Calculations on CaBi2S2O2 (Cm) with SevenNet-0 (machine-learned potential) yield a formation energy of -1.20 eV per atom. Calculations on CuAgHgGeS4 (I-4) with MS2 yield a formation energy of -0.21 eV per atom. With PET-OMat-S (machine-learned potential), we obtain for ZrTi5C6 (P-3m1) a formation energy of -0.84 eV per atom. Calculations on Ba3ZrSnPbO9 (P3m1) with r²SCAN yield a formation energy of -2.67 eV per atom. With PET-MAD-S 1.6 (machine-learned potential), we obtain for ordered ZrSi1.75Ge0.25 (Cm) a formation energy of -0.65 eV per atom. Calculations on Al5N2As3 (R3m) with optB88-vdW yield a formation energy of -0.65 eV per atom. Calculations on Ta3ZrN4 (P-6m2) with rev-vdW-DF2 yield a formation energy of -1.39 eV per atom. With RPA@r2SCAN, we obtain for BaGeF4 (P4/mmm) (remark: doubtful: it includes the strain energy of another functional's geometry) a formation energy of -2.89 eV per atom. Calculations on HfS (P63/mmc) with AM05 yield a formation energy of -1.49 eV per atom. With vdW-DF3-opt2, we obtain for NbTi3Ge2 (I4mm) a formation energy of -0.59 eV per atom. With vdW-DF-cx, we obtain for Cs2TeS2 (Cmc21) a formation energy of -0.98 eV per atom. With AM05, we obtain for MnNi5 (Cmmm) (remark: doubtful: it includes the strain energy of another functional's geometry) a formation energy of -0.04 eV per atom. With r2SCAN+D3(BJ)-ATM, we obtain for NaBiZr2O6 (Imm2) a formation energy of -2.83 eV per atom. With vdW-DF-cx, we obtain for CaZrIr2 (P4/mmm) (remark: doubtful: it includes the strain energy of another functional's geometry) a formation energy of -0.65 eV per atom. With WC, we obtain for CsAu3S2 (P-3m1) (remark: doubtful: it includes the strain energy of another functional's geometry) a formation energy of -0.42 eV per atom. Calculations on AlNbO4 (aluminum niobate) (Pnc2) with WC (remark: doubtful: it includes the strain energy of another functional's geometry) yield a formation energy of -2.88 eV per atom.